First-principles data

Formula & System & Method & Result \\
\hline
polar Pca2₁ Hf$_{0.5}$Zr$_{0.5}$O$_{2}$ with cation-site Al and anion-site H fractions of 6.25% and 3.12% respectively & stress-free, Hf$_{15}$Zr$_{15}$Al$_{2}$O$_{62}$H$_{2}$ SQS supercell, one configuration & r2SCAN+rVV10 & Al effective coordination number 5.3; mean Al bond length 1.919 Å; Hf effective coordination number 6.6; mean Hf bond length 2.120 Å; Zr effective coordination number 6.6; mean Zr bond length 2.136 Å \\
AlN:Mg (layered hexagonal, planarity enforced, Mg = 18.8% of cations, compensating V_N = 6.25% of N sites) & stress-free, Al$_{39}$Mg$_{9}$N$_{45}$ SQS supercell, one configuration & r2SCAN+rVV10 & Al effective coordination number 4.4; mean Al bond length 1.940 Å; Mg effective coordination number 4.1; mean Mg bond length 2.041 Å; N effective coordination number 4.6; mean N bond length 1.953 Å \\
planar-constrained hexagonal h-Al$_{0.67}$Sc$_{0.33}$N with 4.17% of the cations replaced by Zn and 4.17% by Hf & stress-free, Al$_{28}$Sc$_{16}$Hf$_{2}$Zn$_{2}$N$_{48}$ SQS supercell, one configuration & r2SCAN+rVV10 & Al effective coordination number 4.5; mean Al bond length 1.977 Å; Sc effective coordination number 4.8; mean Sc bond length 2.115 Å; Hf effective coordination number 4.9; mean Hf bond length 2.090 Å \\
rocksalt-structured AlN with 12.5% of its cation sites taken by Sr and 12.5% by Hf & stress-free, Al$_{36}$Sr$_{6}$Hf$_{6}$N$_{48}$ SQS supercell, one configuration & r2SCAN+rVV10 & Al effective coordination number 4.7; mean Al bond length 1.999 Å; Hf effective coordination number 5.6; mean Hf bond length 2.186 Å; Sr effective coordination number 5.7; mean Sr bond length 2.461 Å \\
In/Gd co-doped zinc-blende AlN (12.5% In and 12.5% Gd, as fractions of cation sites) & stress-free, Al$_{36}$In$_{6}$Gd$_{6}$N$_{48}$ SQS supercell, one configuration & r2SCAN+rVV10 & Al effective coordination number 4.0; mean Al bond length 1.911 Å; Gd effective coordination number 4.0; mean Gd bond length 2.232 Å; In effective coordination number 4.0; mean In bond length 2.136 Å \\